Calculated properties

The band of the O-H stretch of OH bonded to Si (the lower in wavenumber of 2 such; 2 modes per cell) at the reacting site after the step O-HfCl3* + Me2NNH2 → O-HfCl2(NHNMe2)* + HCl (earlier: HfCl4 binds at O-H and loses Cl as HCl) on (101) surface of α-cristobalite SiO2 with 4.9 Q³ silanols/nm² (1.6 nm² cell) was studied in GGA-PBEsol (remark: the product may have lower forms), where its mean length of the stretching bonds equals 0.975 Å.